We ran LAK with a full core hole on r2SCAN geometries on an O atom (neighbours Ga at 1.86 Å (which has 4 O), Ga at 1.86 Å (4 O), Ga at 1.93 Å (4 O)) in Ga$_{2}$O$_{3}$ (amorphous) (defect-free, quenched sample 6, 1 eV broadening, energy scale calibrated to ZnO's measured peak) (remark: such values missed their lab check; a learned potential made the glass) and found that its rising-edge energy at 0.25 Mb in the O K-edge absorption spectrum is 533.40 eV, its E$_{centroid}$ (O K-edge XAS, 528–548 eV) is 538.75 eV, its 1st peak energy in O K-XANES (of 2 peaks) is 534.8 eV and its energy position of oxygen K-edge XANES peak 2 of 2 is 537.9 eV.
We ran LAK with a full core hole on r2SCAN geometries on an O atom (neighbours In at 2.12 Å (which has 6 O), In at 2.15 Å (6 O), In at 2.15 Å (6 O), In at 2.49 Å (6 O)) in amorphous multicomponent oxide with In, Ga and Zn cations in a mole ratio of 10:1:1 (defect-free, quenched sample 6, 1 eV broadening, energy scale calibrated to ZnO's measured peak) (remark: such values missed their lab check; a learned potential made the glass) and found that its rising-edge energy at 0.25 Mb in the O K-edge absorption spectrum is 531.01 eV, its E$_{centroid}$ (O K-edge XAS, 528–548 eV) is 538.14 eV, its 1st peak energy in O K-XANES (of 2 peaks) is 533.3 eV and its energy position of oxygen K-edge XANES peak 2 of 2 is 537.9 eV.
When an O atom (neighbours Zn at 2.06 Å (which has 5 O), In at 2.10 Å (6 O), Zn at 2.12 Å (5 O), In at 2.21 Å (6 O)) in amorphous InGaZnO$_{4}$ quenched at 270 K/ps (defect-free, quenched sample 6, 1 eV broadening, energy scale calibrated to ZnO's measured peak) is calculated with r2SCAN with a full core hole (remark: such values missed their lab check; a learned potential made the glass), the rising-edge energy at 0.25 Mb in the O K-edge absorption spectrum is 531.13 eV, the E$_{centroid}$ (O K-edge XAS, 528–548 eV) is 538.59 eV, the 1st peak energy in O K-XANES (of 3 peaks) is 532.7 eV, the energy position of oxygen K-edge XANES peak 2 of 3 is 539.9 eV and the O K-edge absorption peak energy (3rd of 3 peaks) is 545.4 eV.
When an O atom (neighbours Zn at 2.02 Å (which has 4 O), In at 2.09 Å (6 O), In at 2.21 Å (6 O), In at 2.29 Å (6 O)) in amorphous In-Zn-O with In:Zn = 5:1 (defect-free, quenched sample 6, 1 eV broadening, energy scale calibrated to ZnO's measured peak) is calculated with r2SCAN with half a core hole (remark: such values missed their lab check; a learned potential made the glass), the rising-edge energy at 0.25 Mb in the O K-edge absorption spectrum is 531.62 eV, the E$_{centroid}$ (O K-edge XAS, 528–548 eV) is 538.37 eV, the 1st peak energy in O K-XANES (of 2 peaks) is 534.1 eV and the energy position of oxygen K-edge XANES peak 2 of 2 is 537.9 eV.
When the mean spectrum of 8 random O atoms in amorphous In-Ga-O with In:Ga = 1:5 (defect-free, quenched sample 5, 1 eV broadening, energy scale calibrated to ZnO's measured peak) is calculated with r2SCAN with a full core hole (remark: such values missed their lab check; a learned potential made the glass), the rising-edge energy at 0.25 Mb in the O K-edge absorption spectrum is 532.67 eV, the E$_{centroid}$ (O K-edge XAS, 528–548 eV) is 538.82 eV, the 1st peak energy in O K-XANES (of 2 peaks) is 534.5 eV and the energy position of oxygen K-edge XANES peak 2 of 2 is 537.8 eV.
We ran LAK with a full core hole on r2SCAN geometries on an O atom (neighbours In at 2.06 Å (which has 5 O), In at 2.09 Å (6 O), In at 2.11 Å (5 O)) in amorphous In-Ga oxide (In:Ga = 3:1) (defect-free, quenched sample 6, 1 eV broadening, energy scale calibrated to ZnO's measured peak) (remark: such values missed their lab check; a learned potential made the glass) and found that its rising-edge energy at 0.25 Mb in the O K-edge absorption spectrum is 531.49 eV, its E$_{centroid}$ (O K-edge XAS, 528–548 eV) is 538.16 eV, its 1st peak energy in O K-XANES (of 2 peaks) is 533.4 eV and its energy position of oxygen K-edge XANES peak 2 of 2 is 536.9 eV.
When an O atom (neighbours Ga at 1.82 Å (which has 4 O), Ga at 1.90 Å (4 O), Zn at 2.03 Å (4 O)) in amorphous Ga-Zn-O with Ga:Zn = 5:1 (defect-free, quenched sample 4, 1 eV broadening, energy scale calibrated to ZnO's measured peak) is calculated with r2SCAN with a full core hole (remark: such values missed their lab check; a learned potential made the glass), the rising-edge energy at 0.25 Mb in the O K-edge absorption spectrum is 532.65 eV, the E$_{centroid}$ (O K-edge XAS, 528–548 eV) is 538.75 eV, the 1st peak energy in O K-XANES (of 4 peaks) is 534.3 eV, the energy position of oxygen K-edge XANES peak 2 of 4 is 536.0 eV, the O K-edge absorption peak energy (3rd of 4 peaks) is 538.2 eV and the E$_{peak}$ (O K-edge XAS, peak 4 of 4) is 546.9 eV.
We ran r2SCAN with a full core hole on an O atom (neighbours Zn at 1.84 Å (which has 3 O), Zn at 1.96 Å (4 O), Zn at 1.96 Å (4 O), Zn at 2.21 Å (5 O)) in amorphous In-Zn-O with In:Zn = 1:5 (defect-free, quenched sample 6, 1 eV broadening, energy scale calibrated to ZnO's measured peak) (remark: such values missed their lab check; a learned potential made the glass) and found that its rising-edge energy at 0.25 Mb in the O K-edge absorption spectrum is 531.84 eV, its E$_{centroid}$ (O K-edge XAS, 528–548 eV) is 539.01 eV, its 1st peak energy in O K-XANES (of 2 peaks) is 534.4 eV and its energy position of oxygen K-edge XANES peak 2 of 2 is 544.1 eV.
We ran r2SCAN with half a core hole on an O atom (neighbours In at 2.13 Å (which has 5 O), In at 2.16 Å (5 O), In at 2.23 Å (6 O), In at 2.27 Å (6 O); 2.84 Å from the defect) at an O vacancy (charge 0; the missing O was bonded to 1 In, 1 Ga and 1 Zn; nearest metals Ga at 1.7 Å, Zn at 1.7 Å, In at 2.2 Å, In at 3.0 Å and Zn at 3.3 Å) in amorphous multicomponent oxide with In, Ga and Zn cations in a mole ratio of 2:1:3 (1 eV broadening, energy scale calibrated to ZnO's measured peak) (remark: such values missed their lab check; a learned potential made the glass) and found that its rising-edge energy at 0.25 Mb in the O K-edge absorption spectrum is 531.10 eV, its E$_{centroid}$ (O K-edge XAS, 528–548 eV) is 538.23 eV, its 1st peak energy in O K-XANES (of 2 peaks) is 533.3 eV and its energy position of oxygen K-edge XANES peak 2 of 2 is 538.9 eV.
When the O atom (of those within 4 Å) whose 1s level changes most at an O vacancy (charge +2) in amorphous In-Ga-O with In:Ga = 2:1 is calculated with LAK with a full core hole on r2SCAN geometries (remark: such values missed their lab check; a learned potential made the glass; some sites aren't minima in HSE06; some sites include a lasting rearrangement of the glass), the mean O K-edge absorption onset over 35 sites (cross-section threshold 0.25 Mb, 1 eV broadening, calibrated to the measured ZnO peak) is 531.64 eV, the min E$_{onset}$ of the O K edge (35 sites, σ$_{abs}$ = 0.25 Mb, broadening 1 eV, aligned to exp. ZnO peak) is 530.60 eV, the O K-edge onset (σ = 0.25 Mb, 1 eV broadening, calibrated to expt. ZnO peak, max. of 35 sites) is 532.51 eV, the site-to-site variation in the oxygen K-edge onset (1σ, 35 sites) is 0.51 eV, the mean O K-edge onset energy of the 11 sites coordinated by 2 In and 1 Ga (at a cross section of 0.25 Mb, 1 eV broadening, aligned to the experimental ZnO peak) is 531.53 eV and the mean O K-edge onset energy of the 7 sites coordinated by 2 In and 2 Ga (at a cross section of 0.25 Mb, 1 eV broadening, aligned to the experimental ZnO peak) is 531.93 eV.
We ran r2SCAN with a full core hole on an O atom (neighbours Ga at 1.80 Å (which has 4 O), Ga at 1.82 Å (4 O), Zn at 1.96 Å (4 O)) in amorphous Ga-Zn-O with Ga:Zn = 1:5 (defect-free, quenched sample 1, 1 eV broadening, energy scale calibrated to ZnO's measured peak) (remark: such values missed their lab check; a learned potential made the glass) and found that its rising-edge energy at 0.25 Mb in the O K-edge absorption spectrum is 532.82 eV, its E$_{centroid}$ (O K-edge XAS, 528–548 eV) is 538.76 eV and its O K-edge NEXAFS peak energy (sole peak) is 537.5 eV.
When an O atom (neighbours Ga at 1.84 Å (which has 4 O), Zn at 2.01 Å (4 O), Zn at 2.07 Å (4 O), In at 2.21 Å (6 O)) in amorphous multicomponent oxide with In, Ga and Zn cations in a mole ratio of 2:1:2 (defect-free, quenched sample 6, 1 eV broadening, energy scale calibrated to ZnO's measured peak) is calculated with LAK with a full core hole on r2SCAN geometries (remark: such values missed their lab check; a learned potential made the glass), the rising-edge energy at 0.25 Mb in the O K-edge absorption spectrum is 532.85 eV, the E$_{centroid}$ (O K-edge XAS, 528–548 eV) is 538.49 eV, the 1st peak energy in O K-XANES (of 3 peaks) is 535.0 eV, the energy position of oxygen K-edge XANES peak 2 of 3 is 537.9 eV and the O K-edge absorption peak energy (3rd of 3 peaks) is 546.4 eV.
When an O atom (neighbours Ga at 1.80 Å (which has 4 O), Zn at 1.91 Å (4 O), Zn at 1.92 Å (4 O)) in amorphous Ga-Zn oxide (Ga:Zn = 1:2) (defect-free, quenched sample 5, 1 eV broadening, energy scale calibrated to ZnO's measured peak) is calculated with r2SCAN with half a core hole (remark: such values missed their lab check; a learned potential made the glass), the rising-edge energy at 0.25 Mb in the O K-edge absorption spectrum is 532.15 eV, the E$_{centroid}$ (O K-edge XAS, 528–548 eV) is 539.49 eV, the 1st peak energy in O K-XANES (of 2 peaks) is 534.5 eV and the energy position of oxygen K-edge XANES peak 2 of 2 is 538.6 eV.
We ran LAK with a full core hole on r2SCAN geometries on an O atom (neighbours Zn at 2.01 Å (which has 4 O), Zn at 2.01 Å (5 O), In at 2.09 Å (5 O), Zn at 2.10 Å (4 O)) in amorphous In-Zn-O with In:Zn = 1:3 (defect-free, quenched sample 6, 1 eV broadening, energy scale calibrated to ZnO's measured peak) (remark: such values missed their lab check; a learned potential made the glass) and found that its rising-edge energy at 0.25 Mb in the O K-edge absorption spectrum is 531.54 eV, its E$_{centroid}$ (O K-edge XAS, 528–548 eV) is 538.57 eV, its 1st peak energy in O K-XANES (of 5 peaks) is 534.8 eV, its energy position of oxygen K-edge XANES peak 2 of 5 is 537.0 eV, its O K-edge absorption peak energy (3rd of 5 peaks) is 542.4 eV and its E$_{peak}$ (O K-edge XAS, peak 4 of 5) is 544.4 eV.
When an O atom (neighbours Ga at 1.92 Å (which has 5 O), In at 2.08 Å (4 O), Zn at 2.09 Å (5 O), In at 2.22 Å (6 O)) in amorphous multicomponent oxide with In, Ga and Zn cations in a mole ratio of 3:1:1 (defect-free, quenched sample 8, 1 eV broadening, energy scale calibrated to ZnO's measured peak) is calculated with r2SCAN with half a core hole (remark: such values missed their lab check; a learned potential made the glass), the rising-edge energy at 0.25 Mb in the O K-edge absorption spectrum is 531.89 eV, the E$_{centroid}$ (O K-edge XAS, 528–548 eV) is 538.73 eV, the 1st peak energy in O K-XANES (of 3 peaks) is 535.0 eV, the energy position of oxygen K-edge XANES peak 2 of 3 is 537.5 eV and the O K-edge absorption peak energy (3rd of 3 peaks) is 542.0 eV.
When an O atom (neighbours In at 2.09 Å (which has 5 O), In at 2.12 Å (5 O), In at 2.13 Å (6 O)) in amorphous In-Zn oxide (In:Zn = 2:1) (defect-free, quenched sample 1, 1 eV broadening, energy scale calibrated to ZnO's measured peak) is calculated with r2SCAN with a full core hole (remark: such values missed their lab check; a learned potential made the glass), the rising-edge energy at 0.25 Mb in the O K-edge absorption spectrum is 531.12 eV, the E$_{centroid}$ (O K-edge XAS, 528–548 eV) is 538.21 eV, the 1st peak energy in O K-XANES (of 2 peaks) is 532.8 eV and the energy position of oxygen K-edge XANES peak 2 of 2 is 538.7 eV.
We ran LAK with a full core hole on r2SCAN geometries on an O atom (neighbours Ga at 1.85 Å (which has 5 O), Ga at 1.89 Å (5 O), In at 2.28 Å (5 O)) in amorphous In-Ga-O with In:Ga = 1:2 (defect-free, quenched sample 3, 1 eV broadening, energy scale calibrated to ZnO's measured peak) (remark: such values missed their lab check; a learned potential made the glass) and found that its rising-edge energy at 0.25 Mb in the O K-edge absorption spectrum is 532.41 eV, its E$_{centroid}$ (O K-edge XAS, 528–548 eV) is 538.81 eV, its 1st peak energy in O K-XANES (of 4 peaks) is 534.1 eV, its energy position of oxygen K-edge XANES peak 2 of 4 is 536.0 eV, its O K-edge absorption peak energy (3rd of 4 peaks) is 538.4 eV and its E$_{peak}$ (O K-edge XAS, peak 4 of 4) is 544.7 eV.
When an O atom (neighbours Ga at 1.83 Å (which has 4 O), Zn at 2.00 Å (4 O), Zn at 2.04 Å (4 O), In at 2.22 Å (5 O)) in amorphous multicomponent oxide with In, Ga and Zn cations in a mole ratio of 2:1:1 (defect-free, quenched sample 7, 1 eV broadening, energy scale calibrated to ZnO's measured peak) is calculated with r2SCAN with half a core hole (remark: such values missed their lab check; a learned potential made the glass), the rising-edge energy at 0.25 Mb in the O K-edge absorption spectrum is 532.49 eV, the E$_{centroid}$ (O K-edge XAS, 528–548 eV) is 539.19 eV, the 1st peak energy in O K-XANES (of 2 peaks) is 537.8 eV and the energy position of oxygen K-edge XANES peak 2 of 2 is 541.0 eV.
When an O atom (neighbours Ga at 1.91 Å (which has 5 O), Zn at 1.95 Å (4 O), Zn at 1.98 Å (4 O), In at 2.20 Å (6 O)) in amorphous multicomponent oxide with In, Ga and Zn cations in a mole ratio of 2:3:1 (defect-free, quenched sample 3, 1 eV broadening, energy scale calibrated to ZnO's measured peak) is calculated with r2SCAN with a full core hole (remark: such values missed their lab check; a learned potential made the glass), the rising-edge energy at 0.25 Mb in the O K-edge absorption spectrum is 532.77 eV, the E$_{centroid}$ (O K-edge XAS, 528–548 eV) is 538.59 eV and the O K-edge NEXAFS peak energy (sole peak) is 535.5 eV.
When an O atom (neighbours Zn at 1.92 Å (which has 4 O), Zn at 2.04 Å (4 O), Ga at 2.08 Å (4 O), In at 2.12 Å (5 O); 2.49 Å from the defect) at an O vacancy (charge 0; the missing O was bonded to 2 Ga and 2 Zn; nearest metals Ga at 1.5 Å, Ga at 1.6 Å, Zn at 2.5 Å, Zn at 2.8 Å and Zn at 3.3 Å) in amorphous multicomponent oxide with In, Ga and Zn cations in a mole ratio of 1:1:4 (1 eV broadening, energy scale calibrated to ZnO's measured peak) is calculated with r2SCAN with half a core hole (remark: such values missed their lab check; a learned potential made the glass; includes a lasting rearrangement of the glass), the rising-edge energy at 0.25 Mb in the O K-edge absorption spectrum is 531.32 eV, the E$_{centroid}$ (O K-edge XAS, 528–548 eV) is 538.69 eV, the 1st peak energy in O K-XANES (of 3 peaks) is 533.7 eV, the energy position of oxygen K-edge XANES peak 2 of 3 is 535.4 eV and the O K-edge absorption peak energy (3rd of 3 peaks) is 538.7 eV.
When an O atom (neighbours Ga at 1.91 Å (which has 4 O), Ga at 1.98 Å (4 O), In at 2.19 Å (5 O), In at 2.26 Å (6 O); 2.0 Å from the defect) at an O vacancy (charge +2; the missing O was bonded to 1 In and 2 Ga; nearest metals Ga at 1.8 Å, In at 2.4 Å, Ga at 2.7 Å, Ga at 3.2 Å and In at 3.6 Å) in amorphous multicomponent oxide with In, Ga and Zn cations in a mole ratio of 1:1:2 (1 eV broadening, energy scale calibrated to ZnO's measured peak) is calculated with r2SCAN with a full core hole (remark: such values missed their lab check; a learned potential made the glass), the rising-edge energy at 0.25 Mb in the O K-edge absorption spectrum is 532.64 eV, the E$_{centroid}$ (O K-edge XAS, 528–548 eV) is 538.58 eV, the 1st peak energy in O K-XANES (of 2 peaks) is 534.2 eV and the energy position of oxygen K-edge XANES peak 2 of 2 is 538.1 eV.
When an O atom (neighbours Zn at 1.94 Å (which has 4 O), Zn at 2.06 Å (4 O), In at 2.15 Å (5 O), In at 2.21 Å (5 O)) in amorphous multicomponent oxide with In, Ga and Zn cations in a mole ratio of 4:2:3 (defect-free, quenched sample 5, 1 eV broadening, energy scale calibrated to ZnO's measured peak) is calculated with LAK with a full core hole on r2SCAN geometries (remark: such values missed their lab check; a learned potential made the glass), the rising-edge energy at 0.25 Mb in the O K-edge absorption spectrum is 531.39 eV, the E$_{centroid}$ (O K-edge XAS, 528–548 eV) is 538.52 eV, the 1st peak energy in O K-XANES (of 5 peaks) is 533.7 eV, the energy position of oxygen K-edge XANES peak 2 of 5 is 535.3 eV, the O K-edge absorption peak energy (3rd of 5 peaks) is 537.5 eV and the E$_{peak}$ (O K-edge XAS, peak 4 of 5) is 541.9 eV.
When a hydroxyl's O at interstitial H (charge +1) in amorphous multicomponent oxide with In, Ga and Zn cations in a mole ratio of 1:3:2 is calculated with r2SCAN with half a core hole (remark: such values missed their lab check; a learned potential made the glass; some sites include a lasting rearrangement of the glass), the mean O K-edge onset energy of the 3 sites coordinated by 1 Ga and 2 Zn (at a cross section of 0.25 Mb, 1 eV broadening, aligned to the experimental ZnO peak) is 534.30 eV, the mean O K-edge onset energy of the 6 sites coordinated by 1 In and 1 Ga (at a cross section of 0.25 Mb, 1 eV broadening, aligned to the experimental ZnO peak) is 533.64 eV, the O K-edge XAS onset energy averaged over the 4 sites coordinated by 1 In, 1 Ga and 1 Zn (at a cross section of 0.25 Mb, broadened by 1 eV, aligned to the experimental ZnO peak) is 533.78 eV, the mean O K-edge onset energy of the 3 sites coordinated by 1 In and 1 Zn (at a cross section of 0.25 Mb, 1 eV broadening, aligned to the experimental ZnO peak) is 533.52 eV, the mean O K-edge onset energy of the 5 sites coordinated by 1 In and 2 Zn (at a cross section of 0.25 Mb, 1 eV broadening, aligned to the experimental ZnO peak) is 533.48 eV and the 35-site mean of the normalised first moment M$_{1}$/M$_{0}$ of the O K-edge XAS (528–548 eV integration window, 1 eV broadening, calibrated against the measured ZnO peak) is 540.18 eV.
When an O atom (neighbours Ga at 1.87 Å (which has 4 O), In at 2.08 Å (5 O), Zn at 2.08 Å (5 O), In at 2.20 Å (6 O)) in amorphous In-Ga-Zn oxide (In:Ga:Zn = 3:2:1) (defect-free, quenched sample 8, 1 eV broadening, energy scale calibrated to ZnO's measured peak) is calculated with r2SCAN with half a core hole (remark: such values missed their lab check; a learned potential made the glass), the rising-edge energy at 0.25 Mb in the O K-edge absorption spectrum is 532.53 eV, the E$_{centroid}$ (O K-edge XAS, 528–548 eV) is 539.00 eV, the 1st peak energy in O K-XANES (of 4 peaks) is 534.2 eV, the energy position of oxygen K-edge XANES peak 2 of 4 is 536.2 eV, the O K-edge absorption peak energy (3rd of 4 peaks) is 539.2 eV and the E$_{peak}$ (O K-edge XAS, peak 4 of 4) is 542.8 eV.
When the O atom (of those within 4 Å) whose 1s level changes most at an O vacancy (charge 0) in amorphous multicomponent oxide with In, Ga and Zn cations in a mole ratio of 1:2:1 is calculated with LAK with a full core hole on r2SCAN geometries (remark: such values missed their lab check; a learned potential made the glass; some sites include a lasting rearrangement of the glass), the mean O K-edge onset energy of the 4 sites coordinated by 1 In and 2 Ga (at a cross section of 0.25 Mb, 1 eV broadening, aligned to the experimental ZnO peak) is 532.07 eV, the O K-edge XAS onset energy averaged over the 9 sites coordinated by 1 In, 1 Ga and 1 Zn (at a cross section of 0.25 Mb, broadened by 1 eV, aligned to the experimental ZnO peak) is 531.77 eV, the O K-edge XAS onset energy averaged over the 3 sites coordinated by 1 In, 1 Ga and 2 Zn (at a cross section of 0.25 Mb, broadened by 1 eV, aligned to the experimental ZnO peak) is 531.81 eV, the 32-site mean of the normalised first moment M$_{1}$/M$_{0}$ of the O K-edge XAS (528–548 eV integration window, 1 eV broadening, calibrated against the measured ZnO peak) is 538.58 eV, the O K-edge absorption centroid (528–548 eV, 1 eV broadening, calibrated to the measured ZnO peak, minimum over 32 sites) is 537.98 eV and the normalized first moment of the O K-edge XAS over 528–548 eV (1 eV broadening, energy axis aligned to the experimental ZnO peak, highest of 32 sites) is 539.27 eV.
When an O atom (neighbours Ga at 1.89 Å (which has 4 O), Zn at 1.93 Å (4 O), In at 2.07 Å (6 O)) in amorphous multicomponent oxide with In, Ga and Zn cations in a mole ratio of 1:3:6 (defect-free, quenched sample 5, 1 eV broadening, energy scale calibrated to ZnO's measured peak) is calculated with r2SCAN with a full core hole (remark: such values missed their lab check; a learned potential made the glass), the rising-edge energy at 0.25 Mb in the O K-edge absorption spectrum is 532.02 eV, the E$_{centroid}$ (O K-edge XAS, 528–548 eV) is 538.64 eV, the 1st peak energy in O K-XANES (of 4 peaks) is 533.7 eV, the energy position of oxygen K-edge XANES peak 2 of 4 is 535.8 eV, the O K-edge absorption peak energy (3rd of 4 peaks) is 538.2 eV and the E$_{peak}$ (O K-edge XAS, peak 4 of 4) is 541.3 eV.
When an O atom (neighbours Ga at 1.86 Å (which has 5 O), Ga at 1.88 Å (5 O), Ga at 1.91 Å (5 O)) in amorphous In-Ga-Zn oxide (In:Ga:Zn = 1:4:1) (defect-free, quenched sample 7, 1 eV broadening, energy scale calibrated to ZnO's measured peak) is calculated with r2SCAN with a full core hole (remark: such values missed their lab check; a learned potential made the glass), the rising-edge energy at 0.25 Mb in the O K-edge absorption spectrum is 532.71 eV, the E$_{centroid}$ (O K-edge XAS, 528–548 eV) is 539.18 eV, the 1st peak energy in O K-XANES (of 2 peaks) is 535.2 eV and the energy position of oxygen K-edge XANES peak 2 of 2 is 542.1 eV.
We ran r2SCAN with half a core hole on an O atom (neighbours Ga at 1.89 Å (which has 4 O), Ga at 1.90 Å (4 O), Ga at 1.99 Å (4 O), Zn at 2.48 Å (4 O); 2.62 Å from the defect) at an O vacancy (charge +2; the missing O was bonded to 1 Ga and 3 Zn; nearest metals Ga at 2.2 Å, Zn at 2.7 Å, Zn at 2.8 Å, Zn at 2.8 Å and Zn at 3.1 Å) in amorphous Ga-Zn-O with Ga:Zn = 1:1 (1 eV broadening, energy scale calibrated to ZnO's measured peak) (remark: such values missed their lab check; a learned potential made the glass; includes a lasting rearrangement of the glass) and found that its rising-edge energy at 0.25 Mb in the O K-edge absorption spectrum is 533.19 eV, its E$_{centroid}$ (O K-edge XAS, 528–548 eV) is 538.70 eV, its 1st peak energy in O K-XANES (of 2 peaks) is 535.3 eV and its energy position of oxygen K-edge XANES peak 2 of 2 is 537.4 eV.
When an O atom (neighbours Zn at 1.97 Å (which has 4 O), In at 2.09 Å (5 O), In at 2.17 Å (6 O), In at 2.28 Å (5 O)) in amorphous In-Zn-O with In:Zn = 1:2 (defect-free, quenched sample 6, 1 eV broadening, energy scale calibrated to ZnO's measured peak) is calculated with r2SCAN with a full core hole (remark: such values missed their lab check; a learned potential made the glass), the rising-edge energy at 0.25 Mb in the O K-edge absorption spectrum is 531.60 eV, the E$_{centroid}$ (O K-edge XAS, 528–548 eV) is 538.51 eV, the 1st peak energy in O K-XANES (of 2 peaks) is 533.0 eV and the energy position of oxygen K-edge XANES peak 2 of 2 is 537.7 eV.
We ran r2SCAN with a full core hole on an O atom (of a hydroxyl; neighbours Zn at 1.99 Å (which has 4 O), In at 2.16 Å (6 O), Ga at 2.30 Å (5 O); H at 0.973 Å; 0.97 Å from the defect) at interstitial H (charge +1; as a hydroxyl; nearest metals Zn at 2.5 Å, In at 2.7 Å, Ga at 2.8 Å, Ga at 3.0 Å and In at 3.1 Å) in amorphous multicomponent oxide with In, Ga and Zn cations in a mole ratio of 3:1:2 (1 eV broadening, energy scale calibrated to ZnO's measured peak) (remark: such values missed their lab check; a learned potential made the glass; the structure isn't a minimum in HSE06) and found that its rising-edge energy at 0.25 Mb in the O K-edge absorption spectrum is 533.88 eV, its E$_{centroid}$ (O K-edge XAS, 528–548 eV) is 539.20 eV and its O K-edge NEXAFS peak energy (sole peak) is 536.7 eV.